First-principles data

amorphous form of InGaZnO₄, In atom (bonded to 6 O; 2.50 Å from the defect) at an O vacancy holding two H (charge +2; as one H on metal and a hydroxyl; the missing O was bonded to 2 Ga and 1 Zn; nearest metals Ga at 2.0 Å, Zn at 2.1 Å, Ga at 2.5 Å, Ga at 3.1 Å and In at 3.4 Å)
functional: LAK on r2SCAN geometries
remark: such values missed their lab check, which had only other elements; a learned potential made the glass
QCC C_Q for In-115: 123 MHz